Simulation summary

We ran SCAN on a Sb substitutional on S (site 6 of 7) in trigonal NbMo₃S₇Se (space group P3m1) (1 in 21) (remark: doubtful) and found that its electronic density of states near the Fermi level (within about 0.4 eV) is 0.171 states/eV per atom.